[LDA] Cu2HgSnSe3S [Cm, #8] (remark: doubtful: it includes the strain energy of another functional's geometry): excess enthalpy over a mechanical mixture of I-42m Cu2HgSnSe4 and I-42m Cu2HgSnS4 = 1.811 meV per atom
[AM05] Cu2HgSnSeS3 [Cm, #8] (remark: doubtful: it includes the strain energy of another functional's geometry): excess enthalpy over a mechanical mixture of I-42m Cu2HgSnSe4 and I-42m Cu2HgSnS4 = 2.583 meV per atom
[HSE12] Cu2HgSnSe2S2 [Fmm2] (remark: doubtful: it includes the strain energy of another functional's geometry): excess enthalpy over a mechanical mixture of I-42m Cu2HgSnSe4 and I-42m Cu2HgSnS4 = 6.234 meV per atom